Task: estimate the r2SCAN+D3(BJ)-ATM result for a (010)-oriented surface of monoclinic CdSnAsSb (Cc, no. 9) (9.0 Å film).
Answer: surface energy γ 0.57 J m-2

Task: estimate the r2SCAN result for Cu2In5GaP4S4 (I-42m).
Answer: hole effective mass m$_h$* harmonically averaged over directions 0.272 mₑ and E$_{mix}$ (ref. CuIn$_3$P$_2$S$_2$ and CuGa$_3$P$_2$S$_2$, both P$\bar{4}$m2) 1.478 meV per atom

Q: What does r2SCAN give for the (010) surface of Rh2O3 (Pbcn) (7.7 Å film)?
A: The theoretical electronic band gap is 0.00 eV.
In the lab, bulk Rh2O3 (Rh2O3-I, corundum, R-3c) shows an optical gap of 1.22 eV (indirect, weak transition near 830 nm, reflectance).

Q: What does PET-OMat-S (machine-learned potential) give for tetragonal Tl$_2$HgSiTe$_4$ (I$\bar{4}$2m, no. 121)?
A: The E$_{form}$ is -0.22 eV/atom.

Task: estimate the SevenNet-0 (machine-learned potential) result for Zr2FeSi2 (C2/m).
Answer: lowest zone-center optical phonon frequency (negative if imaginary) 101.6 cm^-1

Task: estimate the r2SCAN+D3(BJ)-ATM result for the (101) surface of Mg2TiAu3 (P4/mmm) (12.1 Å film) (remark: doubtful: it includes the strain energy of another functional's geometry).
Answer: surface energy γ 1.49 J m-2

Q: What does HSE06 give for lanthanum on the barium site (LaBa) in tetragonal BaCuGe$_3$ (I4mm, no. 107) (1 in 5)?
A: The mean density of states in a window of roughly ±0.4 eV centred on E$_F$ is 0.224 states/eV per atom.

Q: What does PBEsol give for orthorhombic YTaN$_2$O (Ima2, no. 46)?
A: The Voigt–Reuss–Hill shear modulus is 107.3 GPa, the modulus of elasticity (Hill average) is 277.7 GPa, the Poisson's ratio (Hill) is 0.294, the v$_L$ (polycrystal) is 6.575 km s⁻¹, the transverse acoustic velocity v$_T$ in polycrystalline form is 3.548 km s⁻¹ and the Debye temperature from elastic constants is 511.7 K.

Task: estimate the B3PW91 result for a neutral arsenic-site vacancy (VAs) (site 4 of 8) in trigonal ordered Ga$_{0.25}$Al$_{0.75}$As (P3m1, no. 156) (64-atom cell) (remark: doubtful).
Answer: net spin magnetisation per cell 0.500 μB and largest local spin magnetic moment μ$_{spin}$ 0.046 μB

Task: estimate the PBEsol result for Th2Pd2In (P4/mbm).
Answer: bulk modulus B$_0$ 113 GPa

Q: What does HISS give for a (100)-oriented surface of triclinic SnHgS$_2$ (P$\bar{1}$, no. 2) (3.7 Å film) (remark: doubtful: it includes the strain energy of another functional's geometry)?
A: The surface energy γ is 0.18 J m-2.

Task: estimate the PBEsol result for a (100) film of VRh$_8$ (about 8 Å thick ({110} on the underlying cubic axes), with Ir for the outermost Rh).
Answer: vacuum work function 5.00 eV

Task: estimate the LDA result for a neutral hydrogen interstitial defect (H$_{i}$) in trigonal ordered In$_{0.5}$Ga$_{0.5}$F$_3$ (P$\bar{3}$1c, no. 163) (48-atom cell, from the pure elements) (remark: doubtful: it includes the strain energy of another functional's geometry).
Answer: E$_{form}$ 0.44 eV

Task: estimate the HSE06 result for a (001)-oriented surface of cubic neptunium dodecaboride (Fm$\bar{3}$m, no. 225) (11.1 Å film).
Answer: mean density of states in a window of roughly ±0.2 eV centred on E$_F$ 0.095 states/eV per atom, spin polarization around the Fermi energy -46.29 % and largest local spin magnetic moment μ$_{spin}$ 3.125 μB

Task: estimate the r2SCAN+rVV10 result for a (10$\bar{1}$0)-oriented surface of hexagonal Sc$_3$RhAl$_3$Si$_2$ (P$\bar{6}$2m, no. 189) (11.4 Å film).
Answer: surface energy γ 1.75 J m-2

Q: What does PBEsol give for a (100) film of CaMgSb2 (about 9 Å thick ({100} on the underlying tetragonal axes), with Li for the outermost Mg)?
A: The average nearest-neighbor distance is 2.909 Å, the separation of the outermost nuclei along the surface normal is 6.814 Å and the distance from a substituted site to the nearest host atom in the film is 2.770 Å.

Q: What does HSE06 give for a (001)-oriented surface of monoclinic Sc$_2$W$_2$C$_3$ (C2/m, no. 12) (10.3 Å film)?
A: The mean density of states in a window of roughly ±0.2 eV centred on E$_F$ is 0.515 states/eV per atom.

Task: estimate the WC result for a (100)-oriented surface of orthorhombic germanium disulfide (Fdd2, no. 43) (9.2 Å film) (remark: doubtful: it includes the strain energy of another functional's geometry).
Answer: surface energy γ 0.40 J m-2

Q: What does TM give for monoclinic Hf$_2$TaSe$_3$Te$_3$ (Cm, no. 8)?
A: The mean density of states in a window of roughly ±0.2 eV centred on E$_F$ is 0.388 states/eV per atom.

Task: estimate the HSE06 result for tantalum on the vanadium site (Ta$_{V}$) in A15 V$_3$Pt (Pm$\bar{3}$n, no. 223) (1 in 24) (remark: doubtful: it includes the strain energy of another functional's geometry).
Answer: substitution energy E$_{sub}$ 0.15 eV

Task: estimate the LDA result for the (100) surface of Pb4SnSSe4 (I4/m) (9.5 Å film).
Answer: ionization energy 4.83 eV

Task: estimate the r2SCAN+D3(BJ)-ATM result for a neutral aluminum-on-gallium antisite defect (AlGa) (site 2 of 3) in tetragonal Ga$_2$AlP$_3$ (P$\bar{4}$m2, no. 115) (48-atom cell, from the pure elements).
Answer: E$_{form}$ -0.43 eV

Q: What does r2SCAN give for a neutral palladium-site vacancy (VPd) in tetragonal MoPd$_4$ (I4/m, no. 87) (30-atom cell)?
A: The mean density of states in a window of roughly ±0.4 eV centred on E$_F$ is 0.752 states/eV per atom.

Q: What does r2SCAN-L give for hexagonal Ta$_2$RhAl$_3$ (P6$_3$/mmc, no. 194)?
A: The mean density of states in a window of roughly ±0.4 eV centred on E$_F$ is 0.600 states/eV per atom.

Q: What does HSE06 give for a (100)-oriented surface of monoclinic NbW$_4$ (C2/m, no. 12) (13.0 Å film) (remark: doubtful: it includes the strain energy of another functional's geometry)?
A: The surface energy γ is 3.89 J m-2.

Task: estimate the r2SCAN result for potassium replacing rubidium in Rb2AsH (Cmcm) (site fraction 1/16).
Answer: a-axis length 8.490 Å, lattice parameter b 7.966 Å, c-axis lattice parameter 8.487 Å, mean dopant–neighbour distance over the 2 closest atoms 3.012 Å and volumetric strain based on volume per atom -0.779 %

Task: estimate the GAM result for a neutral barium-site vacancy (VBa) in tetragonal Ba$_2$ZrFeO$_6$ (I4/mmm, no. 139) (30-atom cell, from the pure elements) (remark: doubtful: it includes the strain energy of another functional's geometry).
Answer: E$_{form}$ 7.11 eV

Q: What does HSE06 give for indium on the antimony site (InSb) in tetragonal TiNb$_2$Sb (P4$_2$/mmc, no. 131) (1 in 8)?
A: The substitution energy E$_{sub}$ is 1.48 eV.

Task: estimate the r2SCAN result for BaMg6Al2 (P4/mmm).
Answer: a-axis length 4.822 Å and c-axis lattice parameter 9.739 Å

Task: estimate the r2SCAN result for Ta3S5 (P1).
Answer: E$_{form}$ -1.26 eV/atom

Task: estimate the MACE-MPA-0 (machine-learned potential) result for a neutral zirconium-site vacancy (VZr) (site 3 of 3) in monoclinic Zr$_3$Ta$_5$C$_8$ (Cm, no. 8) (48-atom cell, from the pure elements).
Answer: E$_{form}$ 6.48 eV

Task: estimate the r2SCAN+rVV10 result for tetragonal Sc$_2$MnGe$_2$ (P4/mbm, no. 127) (remark: not the ground state).
Answer: mean density of states in a window of roughly ±0.2 eV centred on E$_F$ 0.547 states/eV per atom, spin polarization around the Fermi energy -15.56 % and largest local spin magnetic moment μ$_{spin}$ 3.919 μB